Simulation summary

Within r2SCAN molecular dynamics, the recoil ejection of TiCl from the surface of (100)-oriented TiN with 2.8 × 10¹⁴ chlorine atoms/cm² added to its bare surface (kick along the outward normal to the group TiCl as a whole, which has 5 Ti-N bonds to the surface and whose Ti lies 2.31 Å below the highest atom, 0.71 nm² cell at 0 K, one trajectory after a recoil of 8.573 eV) is found to have a magnetic moment summed over the atomic spheres of the TiCl at 13.32 fs of 0.00 μ_B, a magnetic moment summed over the atomic spheres of the TiCl at 24.46 fs of 0.69 μ_B, a magnetic moment summed over the atomic spheres of the TiCl at 39.51 fs of 1.31 μ_B, a magnetic moment summed over the atomic spheres of the TiCl at 59.11 fs of 1.70 μ_B, a magnetic moment summed over the atomic spheres of the TiCl at 84.37 fs of 1.91 μ_B and a magnetic moment summed over the atomic spheres of the TiCl at 118.05 fs of 1.93 μ_B.